Simulation summary

Q: What does HSE06 give for the (10-10) facet of HfRhGe (P-62m, No. 189) (film thickness 11.3 Å)?
A: The near-Fermi-level density of states (DOS, window half-width ≈ 0.2 eV) is 0.478 states/eV per atom.